Computed values

crystal & symmetry & functional & remark & magnetization M [μB/atom] \\
\hline
Zr2Te5 & Pmm2 & r2SCAN+D4 & - & 0.0 \\
NaMo$_3$S$_3$ & Imma, no. 74 & r2SCAN+rVV10 & - & 0.0 \\
thallium indium selenide & Fd-3m, no. 227 & r2SCAN+rVV10 & - & 0.0 \\
Th3V2N6 & I4/mmm & r2SCAN & - & 0.0 \\
CuAu-type NbIr & - & r2SCAN & - & 0.0 \\
Mg3TiC & P4/mmm & r2SCAN & - & 0.0 \\
Ba$_2$IrSiC$_6$ & P-6m2, no. 187 & r2SCAN & - & 0.0 \\
PrRh2IrB2 & Cccm & r2SCAN+rVV10 & 4f moments left out & 0.0 \\